First-principles data

When HfS₂Se₂Zr in Cm (+1% uniaxial deformation along [010]) is calculated with rVV10, the strain energy per atom is 0.846 meV per atom and the axial stress under uniaxial loading (tensile positive) is 1.105 GPa.

We ran PBEsol on Ni₂TaTi₃ in Fmm2 (remark: without LO-TO splitting) and found that its highest-frequency Γ mode without LO–TO splitting is 320 1/cm.

We ran PET-MAD-S 1.6 (machine-learned potential) on Al₃Ni₂ in Immm ((100) plane strained biaxially by -2%) (remark: without LO-TO splitting) and found that its highest-frequency Γ mode without LO–TO splitting is 396 1/cm.

When AuPt₂Zn₃ in P4/mmm (at 3 GPa) is calculated with r2SCAN+D3(BJ)-ATM, the density of states within about 0.2 eV of the Fermi energy is 0.245 states/eV per atom.

We ran r²SCAN on monoclinic Cu₂GeS₃ ((010) plane strained biaxially by +1.5%) (remark: without LO-TO splitting) and found that its highest-frequency Γ mode without LO–TO splitting is 389 1/cm.

We ran SevenNet-l3i5 (machine-learned potential) on Lu₃O₄ScTe₃ in Amm2 (remark: without LO-TO splitting) and found that its highest-frequency Γ mode without LO–TO splitting is 439 1/cm.

When ordered Ta₀.₇₅Nb₀.₂₅ in Fm3̄m is calculated with rev-vdW-DF2, the lowest zone-centre optic mode frequency (negative when imaginary) is 122.5 1/cm.

When AgO₂Sr in P4/mmm (+1.6% uniaxial deformation along [001]) is calculated with r2SCAN+D4, the density of states within about 0.2 eV of the Fermi energy is 0.149 states/eV per atom, the strain energy per atom is 1.609 meV per atom and the axial stress under uniaxial loading (tensile positive) is 2.165 GPa.

When BSCl in P21/m is calculated with HSE06+D3, the lowest zone-centre optic mode frequency (negative when imaginary) is 61.92 1/cm.

When Hg₂S₄Se₃Zn₅ in R3m is calculated with r²SCAN (remark: doubtful: the gap is so narrow that the bands may be inverted), the effective mass of electrons is 0.10 m₀.

When HfSe₃TeZr in P3m1 is calculated with rVV10 (remark: without LO-TO splitting), the highest-frequency Γ mode without LO–TO splitting is 238 1/cm.

We ran PET-MAD-S 1.6 (machine-learned potential) on Al₆C₆Ca₂Mg in P3̄1m and found that its polycrystalline shear wave velocity is 5.862 km/s and its elastic-constant Debye temperature T_D is 826.4 K.